Computed values

According to SevenNet-0 (machine-learned potential), a 2D form of Cl$_{2}$NiO$_{2}$Sn (+1.5% uniaxial strain along a shortest lattice vector, other dimensions held) has a strain energy per atom of 1.402 meV/atom and a uniaxial stress (tension positive) of 1.317 N/m.
At the PET-OMat-S (machine-learned potential) level, Ti5CN4 [R-3m] (-2% biaxial strain in the (11-20) plane) shows a strain energy per atom of 13.60 meV/atom and a mean in-plane stress (negative in compression) of -11.53 GPa.
At the PBE+D3 level, Sb$_{2}$Se$_{2}$Te [R$\bar{3}$m, no. 166] (+2% biaxial strain in the (0001) plane) shows a strain energy per atom of 5.724 meV/atom and a mean in-plane stress (negative in compression) of 1.488 GPa.
According to r2SCAN, GeO$_{6}$Si$_{2}$ [C222, no. 21] (+0.8% biaxial strain in the (001) plane) has a strain energy per atom of 0.725 meV/atom and a mean in-plane stress (negative in compression) of 1.000 GPa.